Calculations on an O atom (bonded to 1 In, 1 Ga and 1 Zn; 3.53 Å from the defect) at interstitial H (charge -1; as H on metal; nearest metals Zn at 1.6 Å, Zn at 1.7 Å, In at 3.3 Å, Zn at 3.4 Å and Zn at 3.4 Å) in a-InGaZnO$_{4}$ (low density, 5.24 g/cc) with DFT-r2SCAN (remark: not checked against measurements; a learned potential made the glass; usually not the lowest form at this charge; without the cell's charged background, about 0.2 eV higher per unit of positive charge; with the core hole its sign may differ) yield an initial-state O 1s core-level shift (CLS) from the mean O binding energy in the defect-free film of -0.49 eV and an initial-state oxygen 1s core-electron binding energy minus that of the same atom without the defect of -0.33 eV.